Simulation summary

tetragonal Pd5CuSe8 [I-4m2], neutral palladium vacancy defect (4-fold site), 28-atom supercell / BEEF-vdW / density of states within about 0.4 eV of the Fermi energy 0.504 states/eV per atom